MnCo$_5$Ga$_4$ (101) in #123, 11.1 Å slab; r2SCAN+rVV10 (remark: doubtful: it includes the strain energy of another functional's geometry); surface energy 2.61 J/m²
Y$_3$IrCu$_2$Al$_3$ in #189; OFR2; formation energy -0.62 eV per atom
Ag2Cu7 in C2/m; HSE; density of states within about 0.4 eV of the Fermi level 0.239 states/eV per atom
Na$_2$ZrTeO$_6$ in #148, substitutional indium impurity at the zirconium site (In$_{\mathrm{Zr}}$), 1 of 4 replaced; GGA-PBEsol (remark: doubtful: the moment doesn't fit the electron count, so bands are partly filled on this k-mesh); reflectance at 589 nm 11.47 %; refractive index at 589 nm 2.024; extinction coefficient at 589 nm 0.017; refractive index at 193 nm 1.638; extinction coefficient at 193 nm 0.856
Ca$_2$Cu$_2$Ga in #15; GGA-PBEsol; formation energy -0.27 eV per atom
ScPd$_{14}$Ag in #123, neutral palladium-site vacancy (V$_{\mathrm{Pd}}$) (site 4 of 5), 32-atom supercell; r²SCAN; density of states within about 0.4 eV of the Fermi level 1.132 states/eV per atom
Hg$_3$SSe$_2$ in #8, substitutional cadmium impurity at the mercury site (Cd$_{\mathrm{Hg}}$) (next to 1 S and 3 Se), 1 of 18 replaced; HSE; substitution energy -0.95 eV
Ti$_3$MoIr (001) in #63, 8.8 Å slab; r²SCAN; density of states within about 0.2 eV of the Fermi level 0.824 states/eV per atom